Calculations on Ni₇O₁₀ [P2/m, #10] (temperature: 300) with Boltzmann equation in PET-OMat, on a structure that the potential relaxed and DFT didn't yield a mean lattice thermal conductivity at 300 K by the Boltzmann equation in a learned potential of 13.52 W/(m K), a lattice thermal conductivity in its best direction at 300 K by the Boltzmann equation in a learned potential of 25.56 W/(m K), a lattice thermal conductivity in its worst direction at 300 K by the Boltzmann equation in a learned potential of 6.18 W/(m K), a ratio of the best direction's lattice thermal conductivity to the worst's at 300 K by the Boltzmann equation in a learned potential of 4.14, a mean lattice thermal conductivity with one isotope of each element at 300 K by the Boltzmann equation in a learned potential of 14.07 W/(m K) and a mean width of the phonons, as a share of their frequency, at 300 K by the Boltzmann equation in a learned potential of 1.20 %.
Calculations on In₁₆O₁₇ [Cm, #8] (temperature: 900, phases: crystal) with DFT-r2SCAN yield a volume of the crystal at 900 K, by ab initio dynamics of 18.38 Å³ per atom.
Calculations on the (1 0 0) surface of NbOI₂ (niobium oxide diiodide) [C2, #5] with r²SCAN+rVV10 yield a surface energy of 0.13 J/m².
Calculations on Zn2GeSiN4 [P21] with Boltzmann equation in r²SCAN yield a share of the lattice thermal conductivity that is tunnelling between modes at 300 K by the Boltzmann equation in r2SCAN of 0.32 %, a ratio of the best direction's lattice thermal conductivity to the worst's at 300 K by the Boltzmann equation in r2SCAN of 1.21, a lattice thermal conductivity in its worst direction at 300 K by the Boltzmann equation in r2SCAN of 43.94 W/(m K), a mean width of the phonons, as a share of their frequency, at 300 K by the Boltzmann equation in r2SCAN of 0.66 %, a mean lattice thermal conductivity at 300 K by the Boltzmann equation in r2SCAN of 47.68 W/(m K) and a mean lattice thermal conductivity in r2SCAN at 300 K in grains of 20 nm of 4.7 W/(m K).